DFT results

* SbSr₂ in I4/mmm, hole transport: r²SCAN + spin-orbit coupling (remark: The undoped crystal's own electrons and holes change the coefficient by 10 μV/K or more up to 10²⁰ per cm³ at 300 K, up to 10²¹ at 600 K and up to 10²¹ at 900 K, and the second set's often at heavier doping and lower temperature too. Those values, of which some even have their sign reversed, hang on the overlap, and on giving electrons and holes the same relaxation time. r2SCAN can close a real gap. HSE06 gives these bands no gap) S at carrier concentration 1e+18 cm⁻³ and T = 900 K -12 μV/K, S at carrier concentration 1e+19 cm⁻³ and T = 900 K -12 μV/K, S at carrier concentration 1e+20 cm⁻³ and T = 900 K -8 μV/K, S at carrier concentration 1e+21 cm⁻³ and T = 900 K 12 μV/K
* OZn in P3m1, mobile electrons: r²SCAN + spin-orbit coupling S at carrier concentration 1e+18 cm⁻³ and T = 900 K -431 μV/K, S at carrier concentration 1e+19 cm⁻³ and T = 900 K -241 μV/K, S at carrier concentration 1e+20 cm⁻³ and T = 900 K -94 μV/K
* SrPd3O4 in Pm-3n, holes: r²SCAN + spin-orbit coupling (remark: The undoped crystal's own electrons and holes change the coefficient by 10 μV/K or more up to 10²⁰ per cm³ at 300 K, up to 10²¹ at 600 K and up to 10²¹ at 900 K, and the second set's often at heavier doping and lower temperature too. Those values, of which some even have their sign reversed, hang on the overlap, and on giving electrons and holes the same relaxation time. r2SCAN can close a real gap) S at carrier concentration 1e+18 cm⁻³ and T = 900 K 23 μV/K, S at carrier concentration 1e+19 cm⁻³ and T = 900 K 24 μV/K, S at carrier concentration 1e+20 cm⁻³ and T = 900 K 31 μV/K, S at carrier concentration 1e+21 cm⁻³ and T = 900 K 81 μV/K
* NiRuSb₂Zr₂ in I4̄2d, hole transport: HSE06 + spin-orbit coupling S at carrier concentration 1e+18 cm⁻³ and T = 900 K 260 μV/K, S at carrier concentration 1e+19 cm⁻³ and T = 900 K 529 μV/K, S at carrier concentration 1e+20 cm⁻³ and T = 900 K 353 μV/K, S at carrier concentration 1e+21 cm⁻³ and T = 900 K 190 μV/K
* Pb4Zr3TiO12 in Pm, holes: r²SCAN + spin-orbit coupling S at carrier concentration 1e+18 cm⁻³ and T = 900 K 702 μV/K, S at carrier concentration 1e+19 cm⁻³ and T = 900 K 504 μV/K, S at carrier concentration 1e+20 cm⁻³ and T = 900 K 310 μV/K, S at carrier concentration 1e+21 cm⁻³ and T = 900 K 140 μV/K
* LiNbO3-type LiO₃Ta, hole transport: HSE06 + spin-orbit coupling S at carrier concentration 1e+18 cm⁻³ and T = 900 K 888 μV/K, S at carrier concentration 1e+19 cm⁻³ and T = 900 K 690 μV/K, S at carrier concentration 1e+20 cm⁻³ and T = 900 K 492 μV/K, S at carrier concentration 1e+21 cm⁻³ and T = 900 K 296 μV/K
* Bi3InS6 in Cmc21, holes: r²SCAN + spin-orbit coupling (remark: The undoped crystal's own electrons and holes change the coefficient by 10 μV/K or more up to 10¹⁸ per cm³ at 900 K, and the second set's often at heavier doping and lower temperature too. Those values hang on the gap, and on giving electrons and holes the same relaxation time. r2SCAN usually makes a gap too narrow. HSE06 gives these bands a gap of 1.46 eV) S at carrier concentration 1e+18 cm⁻³ and T = 900 K 498 μV/K, S at carrier concentration 1e+19 cm⁻³ and T = 900 K 594 μV/K, S at carrier concentration 1e+20 cm⁻³ and T = 900 K 400 μV/K, S at carrier concentration 1e+21 cm⁻³ and T = 900 K 202 μV/K
* Cu2WS4 in P-42m, electrons: HSE06 + spin-orbit coupling S at carrier concentration 1e+18 cm⁻³ and T = 900 K -719 μV/K, S at carrier concentration 1e+19 cm⁻³ and T = 900 K -521 μV/K, S at carrier concentration 1e+20 cm⁻³ and T = 900 K -325 μV/K, S at carrier concentration 1e+21 cm⁻³ and T = 900 K -146 μV/K
* MoSSe in P6̄m2, mobile electrons: r²SCAN + spin-orbit coupling (remark: The undoped crystal's own electrons and holes change the coefficient by 10 μV/K or more up to 10¹⁸ per cm³ at 600 K and up to 10¹⁹ at 900 K, and the second set's often at heavier doping and lower temperature too. Those values hang on the gap, and on giving electrons and holes the same relaxation time. r2SCAN usually makes a gap too narrow. HSE06 gives these bands a gap of 0.97 eV) S at carrier concentration 1e+18 cm⁻³ and T = 900 K -138 μV/K, S at carrier concentration 1e+19 cm⁻³ and T = 900 K -369 μV/K, S at carrier concentration 1e+20 cm⁻³ and T = 900 K -243 μV/K, S at carrier concentration 1e+21 cm⁻³ and T = 900 K -88 μV/K
* Zr(PO4)F in C2/c, electrons: r²SCAN + spin-orbit coupling S at carrier concentration 1e+18 cm⁻³ and T = 900 K -784 μV/K, S at carrier concentration 1e+19 cm⁻³ and T = 900 K -585 μV/K, S at carrier concentration 1e+20 cm⁻³ and T = 900 K -387 μV/K, S at carrier concentration 1e+21 cm⁻³ and T = 900 K -192 μV/K
* C₂H₁₀Li₂N₂O₈S₂ in C2/c, hole transport: HSE06 + spin-orbit coupling (remark: The holes are so heavy that they may hop rather than move in bands, which the calculation assumes) S at carrier concentration 1e+18 cm⁻³ and T = 900 K 913 μV/K, S at carrier concentration 1e+19 cm⁻³ and T = 900 K 715 μV/K, S at carrier concentration 1e+20 cm⁻³ and T = 900 K 517 μV/K, S at carrier concentration 1e+21 cm⁻³ and T = 900 K 318 μV/K
* hexagonal antiperovskite Ba₃BiN, hole transport: r²SCAN + spin-orbit coupling (remark: The undoped crystal's own electrons and holes change the coefficient by 10 μV/K or more up to 10¹⁸ per cm³ at 900 K, and the second set's often at heavier doping and lower temperature too. Those values hang on the gap, and on giving electrons and holes the same relaxation time. r2SCAN usually makes a gap too narrow. HSE06 gives these bands a gap of 0.99 eV) S at carrier concentration 1e+18 cm⁻³ and T = 900 K 388 μV/K, S at carrier concentration 1e+19 cm⁻³ and T = 900 K 354 μV/K, S at carrier concentration 1e+20 cm⁻³ and T = 900 K 183 μV/K, S at carrier concentration 1e+21 cm⁻³ and T = 900 K 83 μV/K